Relaxed structures from a DFT study of the aqueous cleavage of the Si-O bond of Si(OH)3-OGe(OH)3 (a cluster model of SiGe's oxide) by HF2⁻ with NH4⁺; 3 further explicit waters, its parts already together

They can include metastable forms and fragments. Learned potentials proposed many of the starting structures.

The reactants' complex (2 F, 1 Ge, 17 H, 1 N, 10 O and 1 Si atoms, singlet), relaxed in B3LYP-D4 in a continuum of water:
32
pbc="F F F"
O -0.364 2.131 1.822
Ge 0.96 1.075 1.331
O 2.146 1.794 0.246
O 1.907 0.677 2.783
O 0.249 -0.398 0.624
Si 0.763 -1.693 -0.267
O 1.548 -2.783 0.647
O -0.556 -2.471 -0.824
O 1.748 -1.165 -1.458
F -1.427 1.644 -2.18
F -2.172 2.426 -0.162
N -2.671 -0.234 0.684
O 1.204 1.367 -2.27
O 3.34 -1.698 2.346
O -2.34 -0.881 -2.1
H -1.006 2.297 1.09
H 1.857 1.741 -0.701
H 1.354 0.565 3.574
H 2.238 -2.441 1.277
H -1.192 -1.955 -1.38
H 1.57 -0.274 -1.85
H -1.804 2.063 -1.147
H -2.775 0.79 0.591
H -1.685 -0.429 0.93
H -2.857 -0.656 -0.244
H -3.31 -0.606 1.393
H 1.568 1.761 -3.077
H 0.226 1.513 -2.298
H 3.439 -2.194 3.173
H 2.896 -0.858 2.6
H -2.011 0.035 -2.265
H -2.841 -1.141 -2.887

The products' complex (2 F, 1 Ge, 17 H, 1 N, 10 O and 1 Si atoms, singlet), relaxed in B3LYP-D4 in a continuum of water:
32
pbc="F F F"
O 1.487 3.182 0.643
Ge 0.221 1.965 0.428
O 0.294 0.727 1.711
O -1.331 2.79 0.553
O 0.344 1.232 -1.195
Si -0.72 -1.98 -1.597
O -0.565 -2.408 -0.031
O 0.692 -2.026 -2.39
O -1.507 -0.562 -1.787
F -1.681 -3.078 -2.26
F 2.406 -0.328 -1.398
N -2.06 -0.806 1.886
O -3.231 0.862 -0.089
O 1.762 -1.394 0.886
O 3.675 1.795 -0.296
H 2.348 2.78 0.354
H 0.905 -0.024 1.486
H -2.074 2.174 0.335
H 1.18 0.693 -1.308
H 1.42 -1.412 -2.09
H -0.898 0.218 -1.641
H 0.299 -2.165 0.397
H -2.457 -1.113 2.778
H -2.751 -0.263 1.334
H -1.748 -1.614 1.322
H -1.224 -0.197 2.027
H -2.816 0.318 -0.794
H -4.124 1.074 -0.399
H 2.461 -1.855 1.374
H 2.172 -1.035 0.053
H 3.279 0.99 -0.709
H 4.24 1.459 0.416

An intermediate (2 F, 1 Ge, 17 H, 1 N, 10 O and 1 Si atoms, singlet), relaxed in B3LYP-D4 in a continuum of water:
32
pbc="F F F"
O 0.637 0.579 2.547
Ge 0.98 1.076 0.862
O 2.133 -0.159 0.337
O 1.692 2.702 0.848
O -0.497 1.051 -0.098
Si -1.07 2.11 -1.395
O -0.477 3.468 -0.586
O -2.621 1.545 -1.11
O -0.064 1.327 -2.499
F -1.662 3.139 -2.677
F -0.237 -2.761 -1.15
N 1.369 -2.821 1.052
O -1.618 -1.277 0.119
O -0.862 -1.718 2.598
O 1.454 -0.901 -2.118
H 0.275 1.306 3.081
H 1.96 -0.417 -0.622
H 1.046 3.269 0.36
H -0.596 4.296 -1.074
H -3.275 1.916 -1.72
H -0.134 1.667 -3.402
H -1.231 -0.343 -0.012
H 2.067 -3.554 1.206
H 0.711 -2.772 1.845
H 0.82 -2.998 0.179
H 1.822 -1.89 0.945
H -1.017 -1.959 -0.48
H -1.435 -1.497 1.086
H -1.509 -1.776 3.318
H -0.369 -0.872 2.734
H 0.826 -1.616 -1.857
H 0.881 -0.12 -2.317

An intermediate (2 F, 1 Ge, 17 H, 1 N, 10 O and 1 Si atoms, singlet), relaxed in B3LYP-D4 in a continuum of water:
32
pbc="F F F"
O 1.895 1.74 1.827
Ge 0.502 0.665 1.777
O 0.315 0.048 3.43
O -0.902 1.635 1.265
O 0.77 -0.684 0.644
Si 0.017 -2.299 0.531
O -0.505 -2.183 2.122
O 1.509 -2.928 0.127
O -1.012 -1.712 -0.687
F -0.72 -3.864 0.384
F 2.362 -0.183 -1.104
N -0.198 0.351 -2.437
O -2.866 0.124 0.252
O -0.379 2.846 -1.117
O 2.356 2.6 -0.713
H 2.096 2.128 0.931
H -0.032 -0.866 3.328
H -1.673 1.074 0.967
H 1.706 -0.412 -0.346
H 1.483 -3.875 -0.07
H -1.547 -2.406 -1.102
H -1.032 -2.936 2.426
H 0.815 0.208 -2.528
H -0.642 0.288 -3.359
H -0.364 1.295 -2.022
H -0.573 -0.393 -1.807
H -3.426 -0.321 0.906
H -2.278 -0.581 -0.105
H -0.938 3.61 -1.324
H -0.643 2.535 -0.215
H 1.425 2.811 -0.954
H 2.481 1.684 -1.028

An intermediate (2 F, 1 Ge, 17 H, 1 N, 10 O and 1 Si atoms, singlet), relaxed in B3LYP-D4 in a continuum of water:
32
pbc="F F F"
O 1.764 1.764 1.922
Ge 0.327 0.765 1.791
O -0.047 0.022 3.345
O -0.998 1.761 1.17
O 0.659 -0.602 0.64
Si 0.02 -2.394 0.451
O -0.126 -2.387 2.115
O 1.424 -2.793 -0.322
O -1.225 -1.746 -0.48
F -0.573 -3.97 0.324
F 2.287 -0.293 -1.121
N -0.124 0.177 -2.388
O -2.989 0.171 0.419
O -0.281 2.782 -1.276
O 2.419 2.353 -0.626
H 2.063 2.067 1.016
H -0.122 -0.949 3.177
H -1.803 1.207 0.944
H 1.39 -0.376 -0.08
H 1.991 -2.062 -0.636
H -1.8 -2.424 -0.869
H -0.516 -3.193 2.485
H 0.874 -0.027 -2.178
H -0.322 0.04 -3.384
H -0.314 1.164 -2.111
H -0.703 -0.466 -1.818
H -3.502 -0.197 1.154
H -2.405 -0.564 0.116
H -0.755 3.579 -1.557
H -0.628 2.55 -0.381
H 1.533 2.633 -0.946
H 2.482 1.408 -0.898
